Simulation summary

bare W(110) versus methylated amorphous SiO<sub>2</sub> (a model of SiOCH), with 2.8 Si-CH<sub>3</sub> and 1.4 OH per nm², initial uptake of pentakis(dimethylamido)tantalum after the inhibitor acetylacetone (enol) (100 Pa; a layer with a one-molecule gap in each cell wherever it stays), partial pressure of the precursor: 10 Pa
functional: transition-state theory on rev-vdW-DF2//r2SCAN+rVV10 (no better than guessing on published processes)
remark: this method missed its lab check on sticking probabilities; first steps on ideal surfaces, not a film's selectivity; one patch of a glass that a learned potential made; the limits are for a further step that takes 1 s or no time; the slab may have a lower form; this approach missed its lab check on selectivity; uptake on W(110) is rough
lower limit of log10 of the uptake rate on W(110) over that on SiOCH (350 °C): -15.5
upper limit of log10 of the uptake rate on W(110) over that on SiOCH (350 °C): -14.0